formula  system  theory  remark  result
amorphous Al₂O₃ with an OH coverage of 7.2 nm⁻²  etch step *Al + *OH + HF(g) + HF(g) → *Al-F + HF(g) + H2O(g) (HF turning OH into H2O, with a second HF as the proton's relay), surface area of 1.11 nm² per cell  RPBE//r²SCAN+rVV10  not checked against measurements; one patch of a glass that a learned potential made; other bonds change too; the surface is metastable, as it has a lower form  forward activation barrier starting from the adsorbed reactant 0.45 eV
bare TiO₂ anatase (101)  etch step *TiCl3 + HCl(g) → *TiCl3-Cl + H (on 1 O) (HCl splitting its H-Cl bond; once the site has reacted with 3 HCl), surface area of 1.16 nm² per cell  rev-vdW-DF2//r²SCAN+rVV10  not checked against measurements; a higher saddle may lie on the way; a lower path may exist; the saddle covers only a later part of the step; the saddle may be that of another motion  forward activation barrier starting from the adsorbed reactant 0.40 eV; energy of the transition state relative to the isolated reactants -0.16 eV
Si(110) (rest of the surface covered with H)  reaction BH2* + H* → BH* + H2(g) (elimination from an adsorbed fragment; the group's H leaves with the other site's H, and its B atom bonds to that site) at two bonded surface atoms (Si-BH2 and Si-H), in-plane supercell area of 1.25 nm²  HSE06-D3(BJ)//r²SCAN+rVV10  not checked against measurements; an unconfirmed saddle  energy barrier 2.04 eV; back-reaction barrier from the surface-bound products 0.06 eV
bare Cu2O(111)  etch step HCl(g) → Cl (on 1 Cu) + H (on 1 O) (HCl splitting its H-Cl bond, starting over Cu and O), 1.24 nm² cell  r²SCAN+rVV10  not checked against measurements; no saddle was found; the surface is metastable, as it has a lower form  Ea from the start of the path 0.00 eV
Cl-covered Ge(110)  reaction GeH4(g) + Cl* → GeH3* + HCl(g) (exchange with a surface group; the two bonds swap partners) at a surface Ge atom, 1.36 nm² cell  ωB97M-V//r²SCAN+rVV10 with a CCSD(T) cluster correction  not checked against measurements; includes the strain of a crowded layer  surface reaction barrier from the adsorbed reactant, E_act 2.71 eV; apparent activation energy (TS relative to the separated reactants) 2.50 eV
hydrogen-covered Si₀.₅Ge₀.₅ (001) surface with 2×1 periodicity, apart from the reaction site  reaction Si2H6(g) → SiH3* + SiH3* (dissociative adsorption) at the two atoms of one dimer (bare Si and bare Si), A = 2.46 nm² per surface cell  r²SCAN+rVV10  this method missed its lab check on barriers; one random arrangement of the alloy  surface reaction barrier from the adsorbed reactant, E_act 0.44 eV; apparent activation energy (TS relative to the separated reactants) 0.00 eV; reverse barrier 2.64 eV; effective energy barrier (largest climb from any state to any later state on the path) 0.44 eV
TiN(111) ending in a complete oxygen layer at the would-be nitrogen sites, with every third O atom bonded to H  reaction C5H13O3Si* + H* → C5H14O3Si at a full inhibitor layer of trimethoxy(propyl)silane (bound by Si(nPr)(OMe)3 + H* → SiC5H13O2* + CH4O; 1.8 per nm²), A = 1.62 nm² per cell  optB88-vdW//r²SCAN+rVV10  r2SCAN+rVV10 missed its lab check on layers' densities and losses  energy barrier 1.76 eV; heat of reaction at the DFT energy level (ΔE), to adsorbed products 1.66 eV; reaction energy after desorption of the gaseous product 3.60 eV; energy cost of desorbing the volatile by-product 1.94 eV
α-cristobalite SiO₂(101) surface with a single-silanol density of 4.9 nm⁻²  reaction O-SiMe3* + O3 → O-SiMe2(OOOMe)* (oxidant's insertion; following O-H* + SiMe3(NMe2) → O-SiMe3* + HNMe2; the grafted Si is bonded to one O of the surface), A = 1.63 nm² per surface cell  HSE06-D3(BJ)//r²SCAN+rVV10  not checked against measurements; one determinant describes ozone poorly  surface reaction barrier from the adsorbed reactant, E_act 1.27 eV; apparent activation energy (TS relative to the separated reactants) 1.02 eV; reverse barrier 4.10 eV; effective energy barrier (largest climb from any state to any later state on the path) 1.27 eV
amorphous Ta2O5  reaction Ta-O + H2O → Ta-OH + H-O of one molecule with one Ta-O bond, at one 1.81 Å bond picked as typical, with the attacked Ta bonded to 5 O, and the leaving O to 2 Ta at an angle of 141° to the bond  r²SCAN on r²SCAN+rVV10 geometries  barely checked against measurements; a learned potential made the glass; other bonds change too; probably about 0.2 eV too low, to judge by coupled cluster on molecules; the search is unsure in glasses with a metal; includes the molecule's move from another atom, where it may react more easily; the attacked bond doesn't fully break  barrier to reaction from the molecule's energetically most favourable state beside the bond 1.26 eV
β-Si₃N₄(0001) (θ_F = 6.0 nm⁻², θ_NH = 6.0 nm⁻²)  ligand transfer F* + Si(CH3)4 → CH3* + SiF(CH3)3, which hands CH3 to a top Si atom (originally bonded to 3 N and 1 F), surface area of 1.50 nm² per cell  HSE06-D3(BJ)//r²SCAN+rVV10  r2SCAN+rVV10 missed its lab check on barriers; a lower path may exist  forward activation barrier starting from the adsorbed reactant 3.52 eV; energy of the transition state relative to the isolated reactants 3.09 eV; energy barrier of the back reaction from the adsorbed products 3.66 eV; overall activation energy with desorption included, taken as the largest climb from any state to a later one 3.52 eV
amorphous HfO₂ at zero adsorbate coverage  etch step PF3(g) → F (on 1 Hf) + PF2 (on 1 O) (PF3 breaking its P-F bond), surface area of 1.19 nm² per cell  RPBE//r²SCAN+rVV10  not checked against measurements; a lower path may exist; one patch of a glass that a learned potential made  forward activation barrier starting from the adsorbed reactant 0.35 eV; energy of the transition state relative to the isolated reactants 0.32 eV; reverse barrier 1.49 eV
GaN(0001) with adsorbed H  reaction GaCl3(g) + H* → GaCl2* + HCl(g) (exchange with a surface group; the molecule's Cl atom bonds to the surface group's H atom, and the rest of the molecule stays on the surface) at a surface Ga atom, θ_H = 0.75 ML, cell area 1.05 nm²  rev-vdW-DF2//r²SCAN+rVV10  not checked against measurements; a lower path may exist  surface reaction barrier from the adsorbed reactant, E_act 1.49 eV; apparent activation energy (TS relative to the separated reactants) 0.06 eV; reverse barrier height with respect to the products in their adsorbed state 1.19 eV
amorphous hydrogenated silicon with 10 at.% hydrogen content (simulated as H₁₂Si₁₀₈)  reaction Si-Si + NH3 → Si-NH2 + H-Si of one molecule with one Si-Si bond, reaction at one typical bond 2.36 Å long, with 4 Si around the attacked silicon and 4 Si around the outgoing one, whose remaining bonds lie 88°, 102° and 111° from the reacting bond  rev-vdW-DF2 on r²SCAN+rVV10 geometries  barely checked against measurements; a learned potential made the glass; other bonds change too; probably about 0.2 eV too low, to judge by coupled cluster on molecules; includes the molecule's move from another atom, where it may react more easily; a higher saddle may lie on the way  barrier to reaction from the molecule's energetically most favourable state beside the bond 1.89 eV
4H-SiC(0001), with one OH on each top Si atom  reaction O-H* + HfCl4 → O-HfCl3* + HCl (first ligand exchange), A = 0.98 nm² per surface cell  rev-vdW-DF2//r²SCAN+rVV10  r2SCAN+rVV10 missed its lab check on barriers; on the hexagonally stacked one of this polytype's two terraces  surface reaction barrier from the adsorbed reactant, E_act 0.25 eV; apparent activation energy (TS relative to the separated reactants) -0.59 eV; reverse barrier height with respect to the products in their adsorbed state 0.61 eV; overall reaction barrier, maximum energy rise from any state to a subsequent state, including product desorption 0.35 eV
bare C54-TiSi2(001)  reaction Ru(cymene)(chd) → Ru(cymene)* + chd* (with further changes of bonds; Ru(cymene)(chd) = (1,3-cyclohexadiene)(p-cymene)ruthenium), 1.57 nm² cell  r²SCAN+rVV10  this method missed its lab check on barriers; a higher saddle may lie on the way; the adsorbed molecule has a nearly broken bond; the slab has a lower form  ETS − EIS, with the adsorbed state as initial state (IS) 0.73 eV
a-WO₃ surface (4.1 OH nm⁻²) representing the native oxide of tungsten  reaction aniline → NHPh* + H* (by N-H scission), A = 1.46 nm² per cell  r²SCAN+rVV10  this method missed its lab check on barriers; one patch of a glass that a learned potential made  ETS − EIS, with the adsorbed state as initial state (IS) 1.67 eV; apparent barrier (transition state vs. separated reactants) 0.57 eV